First-principles data

| Compound | Symmetry | System | Functional | Remark | Result |
|---|---|---|---|---|---|
| a-SiO2 with a surface OH coverage of 4.1 per nm² | - | HfI4 adsorbed on a full inhibitor layer of bis(dimethylamino)dimethylsilane (bound by SiMe2(NMe2)2 + H* → SiC4H12N* + C2H7N; 2.1 per nm²), 1.45 nm² slab cell, gas phase at 10 Pa | transition-state theory on HSE06-D3(BJ)//r2SCAN+rVV10 | not checked against measurements; one patch of a glass that a learned potential made; the slab has a lower form; with estimated vibrations | log10 of the equilibrium fractional coverage by the intact molecule, ignoring reactions (250 °C) -5.4 |
| substitutional nitrogen impurity (N_O) in an amorphous oxide of In and Ga in the atomic ratio 2:1 | - | mean of 4 sites, coordination of the replaced O: 1 In + 2 Ga | HSE06 | a learned potential made the glass; not checked against measurements, and a related check on crystals missed | transition level above valence band (+1/-1) 2.09 eV |
| interstitial H in amorphous Ga-Zn oxide (Ga:Zn = 2:1) | - | 168-atom sample no. 6 | HSE06 + transition-state theory with r2SCAN prefactors | a learned potential made the glass; the activation energy is too high, to judge by measurements | log10 of the defect's diffusivity in cm²/s (at 100 °C, Fermi level at the conduction band minimum, with trapping at charge -1) -18.7; log10 of the defect's diffusivity in cm²/s (at 200 °C, Fermi level at the conduction band minimum, with trapping at charge -1) -15.0; log10 of the defect's diffusivity in cm²/s (at 300 °C, Fermi level at the conduction band minimum, with trapping at charge -1) -12.6; log10 of the defect's diffusivity in cm²/s (at 400 °C, Fermi level at the conduction band minimum, with trapping at charge -1) -10.9 |
| Cl substituting for Mo at the coincidence interface of tetragonal MoSi2(110) with β-Si3N4(0001) | - | interfacial solute density of one atom per 0.53 nm², 3:1 surface cells in coincidence at 29.9°, Si3N4 side strained by 3.1% and 2.8% | r²SCAN | not checked against measurements; an idealized interface, with no sites tried inside the Si3N4; the fracture surfaces are metastable; includes a transfer of charge that parted faces wouldn't have | free-surface segregation energy from a substitutional site in bulk MoSi2 (negative if bound) (solute on the Si3N4 fracture surface) -6.91 eV |
| atomic vacancy on the (11-20)-oriented surface of HCP ruthenium | - | larger periodic cell containing 160 sites, ideal bulk-truncated surface | PBEsol | not checked against measurements; uses lower magnetic states in which it wasn't relaxed; this ideal face wouldn't be stable in equilibrium | formation energy (against the bulk) 0.30 eV |
| 7.6×10²⁰ cm⁻³ Bi-doped SiC (polytype 3C, F-43m, C-site dopant fraction 1.56%) | - | periodically repeated neutral dopants, lattice constants fixed at the undoped r2SCAN values, no SOC | HSE06 on r2SCAN geometries | not checked against measurements | Fermi level above the conduction band edge (undoped host with as many electrons in rigid bands) 0.431 eV; density of states at the Fermi level (undoped host with as many electrons in rigid bands) 2.8e+21 per eV per cm³ |
| bare Si(100), with buckled dimers (p(2×2)) | - | Cl atom (bonded to Si; one of 2 alike) of intact adsorbed SiCl2, coverage 0.85 per nm² | r2SCAN ΔSCF on r2SCAN+rVV10 geometries | not checked against measurements; at best metastable, as a reacted form is lower | core-level Cl 2p3/2 binding-energy shift (relative to Cl bonded to Si in gaseous SiCl2) -1.71 eV; initial-state part of the Cl 2p3/2 shift (relative to Cl bonded to Si in gaseous SiCl2) 0.22 eV; final-state (screening) part of the Cl 2p3/2 shift (relative to Cl bonded to Si in gaseous SiCl2) -1.93 eV |
| unsupported (100) nanosheet comprising 8 cationic layers of t-HfO2 (P42/nmc) | - | indexed with a = 3.6 Å, b = 3.6 Å, c = 5.2 Å, coverage of 1 HF per 37 Å² on each surface | one-shot HSE06 on r2SCAN+rVV10 orbitals and geometries | not checked against measurements; it may have no barrier to the lower form; rough, as the bare film leaves this phase; only metastable | energy change from the bare film (per HF taken up, negative if favorable) -1.800 eV |
| carbon-bridged OSG (SiCOH) with bridging CH2:O = 1:3 (model Si32C16O48H32) | - | one Kr atom, lowest-energy solute site in one amorphous cell, centred 2.76 Å from the nearest atom of the solute-free host, minimum solute–host separation r(Kr–H) = 2.89 Å | rev-vdW-DF2 on r2SCAN+rVV10 geometries | not checked against measurements; the glass is a bond-switching model | solution energy (from the free gas, negative if bound) -0.29 eV |
| gaseous SnCl3(OMe) | - | name: trichloro(methoxo)tin | ωB97M-V//ωB97X-D3(BJ) | not checked against measurements | vertical ionization energy 10.85 eV; adiabatic ionization energy 9.94 eV; vertical electron affinity 0.86 eV; adiabatic electron affinity 2.23 eV; anion vertical detachment energy 3.46 eV |
| As-site-doped GaAs (F-43m) with 8.1×10²⁰ Si atoms per cm³ (3.7% of that sublattice) | - | periodically repeated neutral dopants, lattice constants fixed at the undoped r2SCAN values, no SOC | LAK on r2SCAN geometries | the same calculation in HSE06 missed its lab check | calculated change in the band gap on doping (between the host-like band edges) -0.053 eV |
| amorphous MoO3 with 4.1 OH/nm² (model of the native oxide on Mo) | - | reaction O-H* + MoCl5 → O-MoCl4* + HCl at a full inhibitor layer of butanethiol (bound by BuSH + OH* → C4H9S* + H2O; 4.1 per nm²), less one molecule per cell,, 1.46 nm² surface unit cell | optB88-vdW//r2SCAN+rVV10 | not checked against measurements; one patch of a glass that a learned potential made | reaction energy (from the separated reactants to the separated products) -0.31 eV |
| Σ7 (111) twist grain boundary in fcc Al | - | - | r²SCAN | - | shortest Al-Al distance 2.65 Å |
| Y5Ge4 | Cmce, orthorhombic | r2SCAN-relaxed structure, b < c < a | r²SCAN | - | product ρλ of resistivity and mean free path (constant mean free path, along a) 326 ×10⁻¹⁶ Ω m²; product ρλ of resistivity and mean free path (constant mean free path, along b) 25.6 ×10⁻¹⁶ Ω m²; product ρλ of resistivity and mean free path (constant mean free path, along c) 23.9 ×10⁻¹⁶ Ω m²; product ρλ of resistivity and mean free path (constant mean free path, from the conductivity's mean over directions) 35.8 ×10⁻¹⁶ Ω m² |
| the gas-phase reaction Pb(OtBu)4 → Pb(OH)(OtBu)3 + Me2C=CH2 | - | - | transition-state theory on ωB97M(2)//ωB97M-V | not checked against measurements | log10 of the high-pressure rate constant in s⁻¹ (200 °C) -11.3; log10 of the high-pressure rate constant in s⁻¹ (300 °C) -6.7; log10 of the high-pressure rate constant in s⁻¹ (400 °C) -3.5 |
| hydrogenated amorphous silicon carbide (SiC:H) with 42% H (modelled as Si40C44H60) | - | reaction Si-Si + H2O → Si-OH + H-Si of one molecule with one Si-Si bond, at one 2.4 Å bond picked as typical, with the attacked Si bonded to 1 H, 1 C and 2 Si, and the leaving Si to 3 C and 1 Si at angles of 89°, 111° and 119° to the bond | r2SCAN+rVV10 | not checked against measurements; the glass is a bond-switching model | energy of the molecule beside the bond before it reacts (relative to the free gas and the empty glass) -0.52 eV |
| beta-SiC | - | H_i defect, 3C polytype, charge 0, spin 1/2, about Cs symmetry, nucleus: Si with 4 C at 1.87 to 1.90 Å, 2.71 Å from the atom with the most spin, mean of 3 alike | r2SCAN on HSE06 geometries | this charge is never the stable one; the cell is far too small for this state; the isotropic part lacks core polarization | isotropic ²⁹Si hyperfine coupling a -6.11 MHz; axial ²⁹Si hyperfine coupling b (A∥ = a + 2b) -0.57 MHz |
| gas-phase reaction SrCp2 + HF → SrCpF + CpH | - | - | transition-state theory on PBE0-D3(BJ) | not checked against measurements; the saddle lies below the separated products; the reactants first form a complex; the barrier from the reactants' complex may be much higher; at the collision or kT/h limit | log10 of the rate per molecule in s⁻¹ under 100 Pa of the co-reactant (200 °C) 6.9; log10 of the rate per molecule in s⁻¹ under 100 Pa of the co-reactant (300 °C) 6.9 |
| InGaZnO4 in the amorphous phase | - | O atom (bonded to 2 Ga and 1 Zn; 2.96 Å from the defect) at interstitial H (charge -1; as H on metal; nearest metals Zn at 1.7 Å, Ga at 1.7 Å, Zn at 2.7 Å, Ga at 3.2 Å and Ga at 3.2 Å) | HSE06 on r2SCAN geometries | such values missed their lab check; a learned potential made the glass; usually not the lowest form at this charge | quadrupole coupling C_Q of ¹⁷O 6.14 MHz |
| clean (110) surface of tungsten | - | reaction MoCl5 → MoCl4* + Cl* at a full inhibitor layer of butyl(dimethylamino)dimethylsilane (bound by SiMe2(nBu)(NMe2) → SiC8H20N* + ½ H2; 2.0 per nm²), less one molecule per cell,, 1.48 nm² surface unit cell | optB88-vdW//r2SCAN+rVV10 | not checked against measurements; other bonds change too | reaction energy (from the separated reactants to the adsorbed products) -6.23 eV |
| a-In–Ga–Zn–O with cation ratio In:Ga:Zn = 10:1:1 | - | In atom (bonded to 5 O; to 6 O without the defect; 2.37 Å from the defect) at an O vacancy holding one H (charge -1; as H on metal; the missing O was bonded to 3 In; nearest metals In at 2.1 Å, In at 2.2 Å, In at 2.4 Å, Ga at 2.9 Å and In at 3.5 Å) | r²SCAN | such values missed their lab check, which had only other elements; a learned potential made the glass; it may ionize in a larger cell; metals trap two of the electrons, and in HSE06 such forms are almost never as stable as charge +1; includes a lasting rearrangement of the glass; the sign means little, as η is near 1 | quadrupole coupling C_Q of ¹¹⁵In 179 MHz; field-gradient asymmetry η 0.95 |
| (0001)-oriented wurtzite AlN between shorted (001)-oriented platinum electrodes | - | 8 cation layers thick, fcc Pt strained to match the film, abrupt interfaces, single domain | r2SCAN+rVV10 | not checked against measurements | out-of-plane polarization in the film's middle as a share of the bulk's 100 % |
| As-doped 3C-SiC (F-43m) with 3.7% of the Si sites substituted (1.8×10²¹ cm⁻³) | - | periodically repeated neutral dopants, lattice constants fixed at the undoped r2SCAN values, no SOC | LAK on r2SCAN geometries | the same calculation in HSE06 missed its lab check | Fermi level above the valence band edge 2.768 eV; optical effective mass of the electrons 0.391 m_e; unscreened plasma energy 2.51 eV |
| oxidative addition reaction Ru(CH2CHCHCH2)(CO)2 + SiH2Cl2 → RuH(CH2CHCHCH2)(SiHCl2)(CO)2 in the gas phase | - | - | PBE0-D3(BJ)//ωB97X-D3(BJ) | the same calculation in ωB97M-V missed its lab check on activation energies; a far lower saddle may exist | transition-state enthalpy at 298 K (relative to the separated reactants, singlet path, step 2 of 2) 15.8 kJ/mol |